conversion of adsorbed Mo((CH3)3CN)2(N(CH3)2)2 into Mo(CH3C(CH2)(CH3)N)((CH3)3CN)(N(CH3)2)2 and an H atom, both adsorbed, on molybdenum (110) precovered by 14.3 Al atoms per square nanometre, slab area 1.75 × 10⁻¹⁴ cm² per cell
functional: harmonic transition-state theory on RPBE//rev-vdW-DF2
remark: may be too fast, as any rise to the separated fragments isn't counted
common logarithm of the reaction probability per molecule striking the surface from the gas at 300 °C: -32.0

NH3* dissociation to NH2* + H* on CH2CHCH2/Ir(111) with 1.9 CH2CHCH2 species/nm², slab area 1.03 × 10⁻¹⁴ cm² per cell
functional: harmonic transition-state theory on r²SCAN+rVV10//rev-vdW-DF2
remark: the same calculation in rev-vdW-DF2 missed its lab check on clean surfaces' barriers; any barrier to entering the layer is left out
log10 of the reactive uptake coefficient at 300 °C, excluding site blocking by the layer: -3.3

reaction Rh(cod)(Cp)* → Rh(Cp)* + cod* on Rh(211) precovered with 7.9 O per nm², 1.78 nm² cell, cod: 1,5-cyclooctadiene
functional: harmonic transition-state theory on r²SCAN+rVV10//rev-vdW-DF2
remark: the same calculation in rev-vdW-DF2 missed its lab check on clean surfaces' barriers; DFT didn't follow the whole path; the slab's lower magnetic state isn't used; may be too fast, as any rise to the separated fragments isn't counted
log10 of the reactive uptake coefficient at 300 °C, excluding site blocking by the layer: -2.2

reaction Ru(CH2CHCH2)2(cod)* → Ru(CH2CHCH2)(CH2CHCH)(cod)* + H* on Ru(0001) precovered with 1.9 CH2CHCH2 per nm², 1.59 nm² cell, cod: 1,5-cyclooctadiene
functional: harmonic transition-state theory on rev-vdW-DF2
remark: this method missed its lab check on clean surfaces' barriers; any barrier to entering the layer is left out; may be too fast, as any rise to the separated fragments isn't counted
log10 of the reactive uptake coefficient at 300 °C, excluding site blocking by the layer: 0.0